Relaxed structures from a DFT study of these cases:
- a Si dangling bond (backed by two C and one N) with added NH2 near the interface of nitrided SiO2 on 4H-SiC(11-20)
- a Si dangling bond (backed by two C and one N) near the interface of nitrided SiO2 on 4H-SiC(11-20)

They can include metastable forms and reference structures, such as a clean host or a free molecule. Learned potentials proposed many of the starting structures, and made any amorphous part.

A periodic cell (C68H5N13O60Si107, charge +1, net moment 1 μB), relaxed in HSE06:
253
Lattice="10.6618 0 0 0 10.0772 0 0.2082 1.0451 27.3764" pbc="T T T"
Si 2.629 0.178 0.607
C 2.723 2.14 0.594
Si 7.997 0.39 0.735
Si 0.946 2.903 0.69
Si 9.958 5.388 0.679
Si 6.203 7.811 0.715
C 6.291 9.682 0.719
Si 6.261 2.846 0.798
Si 4.594 5.281 0.795
Si 0.941 7.846 0.791
N 7.836 2.129 0.941
N 6.213 4.598 0.918
N 0.892 4.661 0.883
N 4.636 7.031 0.927
N 10.026 7.138 0.932
N 1.005 9.609 0.877
C 8.941 4.664 2.127
C 3.618 9.659 2.14
Si 0.08 0.24 2.191
Si 5.373 0.264 2.21
C 0.051 2.125 2.174
Si 3.583 2.745 2.216
Si 8.919 2.773 2.174
C 3.588 4.643 2.241
Si 1.828 5.285 2.221
Si 7.171 5.281 2.203
C 1.887 7.161 2.24
C 7.213 7.169 2.161
Si 3.656 7.754 2.216
Si 8.989 7.798 2.19
C 8.965 9.7 2.163
C 5.346 2.145 2.266
Si 2.723 0.219 3.715
Si 8.073 0.252 3.733
C 2.697 2.117 3.745
Si 0.92 2.752 3.741
Si 9.824 5.282 3.724
Si 6.307 7.798 3.732
C 6.29 9.69 3.738
C 8.069 2.152 3.759
Si 6.274 2.767 3.769
C 0.941 4.646 3.765
C 6.293 4.661 3.77
Si 4.5 5.276 3.769
C 4.527 7.175 3.778
C 9.837 7.182 3.762
Si 0.965 7.794 3.763
C 0.942 9.684 3.76
Si 0.065 0.241 5.291
Si 5.4 0.241 5.274
C 0.053 2.133 5.293
C 5.386 2.134 5.298
Si 3.599 2.751 5.282
Si 8.936 2.763 5.293
C 3.612 4.641 5.3
C 8.947 4.651 5.279
Si 1.828 5.274 5.292
Si 7.166 5.285 5.293
C 1.849 7.169 5.299
C 7.182 7.177 5.282
Si 3.629 7.798 5.295
Si 8.958 7.802 5.289
C 3.618 9.685 5.273
C 8.947 9.689 5.283
C 2.72 2.133 6.828
C 8.051 2.137 6.834
Si 0.936 2.758 6.827
Si 6.267 2.763 6.828
C 0.948 4.645 6.832
C 6.282 4.65 6.832
Si 4.496 5.279 6.831
Si 9.829 5.282 6.819
C 4.511 7.172 6.835
C 9.842 7.174 6.827
Si 0.959 7.798 6.827
Si 6.289 7.801 6.815
C 0.95 9.685 6.836
C 6.28 9.688 6.817
Si 2.728 10.318 6.818
Si 8.061 10.322 6.82
C 7.177 7.175 8.348
C 5.383 2.137 8.357
C 10.716 2.132 8.365
Si 3.601 2.76 8.371
Si 8.933 2.76 8.373
C 3.613 4.648 8.366
C 8.945 4.647 8.359
Si 1.829 5.279 8.366
Si 7.164 5.284 8.364
C 1.846 7.172 8.358
Si 3.623 7.801 8.37
Si 8.956 7.8 8.36
C 3.613 9.689 8.362
C 8.947 9.687 8.36
Si 0.065 10.318 8.378
Si 5.393 10.323 8.353
C 2.714 2.135 9.913
C 8.045 2.136 9.909
Si 0.931 2.755 9.909
Si 6.264 2.765 9.893
C 0.943 4.643 9.897
C 6.279 4.652 9.897
Si 4.499 5.283 9.901
Si 9.824 5.276 9.903
C 4.517 7.178 9.904
C 9.846 7.17 9.887
Si 0.963 7.796 9.896
Si 6.294 7.803 9.887
C 0.951 9.684 9.925
C 6.282 9.689 9.879
Si 2.728 10.318 9.913
Si 8.061 10.321 9.903
C 5.383 2.148 11.417
C 10.705 2.129 11.437
C 8.927 4.641 11.441
C 3.623 4.657 11.43
Si 1.835 5.269 11.431
Si 7.153 5.287 11.44
C 1.857 7.174 11.41
C 7.186 7.182 11.409
Si 8.972 7.801 11.426
C 8.946 9.692 11.436
Si 5.403 10.325 11.415
Si 8.92 2.747 11.464
Si 3.592 2.765 11.46
Si 3.638 7.8 11.452
C 3.616 9.696 11.452
Si 10.723 10.309 11.482
C 9.897 7.171 12.946
C 6.299 9.693 12.945
C 2.667 2.146 13.031
C 8.021 2.127 13.032
Si 0.891 2.721 13.007
Si 6.252 2.772 12.975
C 0.932 4.625 12.967
C 6.269 4.662 13.009
Si 4.483 5.291 12.994
Si 9.847 5.285 12.955
C 4.561 7.173 13.007
Si 1.002 7.79 12.968
Si 6.326 7.798 12.97
Si 2.71 10.339 13.002
Si 8.075 10.3 13.009
C 0.955 9.679 13.073
N 5.221 2.141 14.239
N 2.023 7.105 14.22
N 10.573 2.004 14.309
N 3.49 4.626 14.295
N 7.334 7.137 14.255
N 9.017 9.577 14.333
Si 1.885 5.374 14.401
Si 8.942 7.817 14.425
Si 5.35 10.458 14.366
Si 8.995 2.769 14.529
Si 3.644 2.876 14.464
C 9.001 4.671 14.533
Si 7.246 5.382 14.46
Si 3.594 7.823 14.473
C 3.654 9.688 14.471
Si 10.601 10.332 14.564
H 3.148 10.042 15.379
O 6.349 10.119 15.573
O 0.917 5.162 15.709
O 9.649 7.112 15.728
H 8.415 2.272 15.793
O 6.464 4.941 15.799
Si 9.982 5.505 15.907
O 4.181 7.318 15.892
O 3.147 2.525 15.984
O 0.44 9.908 16.076
O 4.155 4.678 17.102
Si 5.733 5.049 17.22
Si 6.382 10.016 17.158
Si 3.333 3.324 17.405
O 9.535 5.063 17.392
Si 4.626 7.592 17.421
O 5.122 9.116 17.6
O 7.757 9.338 17.59
Si 0.526 9.98 17.714
O 6.394 1.414 17.758
O 5.825 6.563 17.758
O 0.396 1.452 18.113
O 1.898 3.58 18.066
O 6.401 3.996 18.234
O 1.942 9.431 18.262
O 3.405 7.331 18.438
O 4.214 2.509 18.496
O 10.064 9.164 18.556
Si 5.82 2.566 18.703
Si 0.94 2.671 19.002
Si 9.86 5.028 18.974
Si 8.514 9.289 19.008
O 0.415 6.051 19.3
Si 2.733 8.498 19.329
O 10.313 3.545 19.42
O 7.886 8.025 19.787
O 8.604 5.495 19.889
O 8.25 10.59 19.942
O 3.943 9.283 20.048
O 6.291 2.325 20.21
O 1.798 2.174 20.27
O 1.771 7.904 20.487
Si 0.642 6.788 20.725
Si 8.417 6.862 20.757
Si 7.187 1.205 20.956
O 9.884 7.391 21.229
O 6.13 10.145 21.447
Si 4.55 9.763 21.459
Si 2.349 1.83 21.731
O 3.729 1.02 21.808
O 1.019 5.706 21.876
O 7.443 6.624 22.014
O 8.03 1.971 22.111
O 1.173 0.971 22.456
O 4.283 8.58 22.526
O 2.687 3.155 22.606
O 9.66 4.119 22.65
O 6.983 4.229 22.937
Si 8.299 3.283 23.027
Si 10.831 5.155 23.137
Si 6.822 5.807 23.28
O 5.284 6.305 23.549
Si 4.904 7.877 23.832
O 10.196 6.349 23.994
Si 1.012 10.845 24.048
O 6.352 8.522 24.062
Si 2.345 3.381 24.165
O 1.215 4.524 24.192
O 10.123 10.753 24.429
O 1.864 9.581 24.539
O 8.546 2.781 24.556
O 7.688 6.003 24.646
O 1.678 2.047 24.779
O 8.863 8.285 24.989
O 7.514 10.52 24.981
O 3.591 3.755 25.107
Si 9.087 6.691 25.095
O 3.973 8.227 25.124
Si 8.845 1.319 25.157
Si 7.403 8.932 25.179
Si 2.826 9.179 25.769
H 0.29 4.116 25.881
Si 4.037 3.995 26.637
O 9.513 6.23 26.582
O 6.921 8.414 26.627
O 3.371 10.495 26.622
H 10.402 2.75 26.675
O 9.108 1.287 26.756
N 10.799 3.668 26.768
O 1.887 8.376 26.816
O 5.586 3.47 26.853
O 4.114 5.62 26.869
H 5.964 11.073 27.202
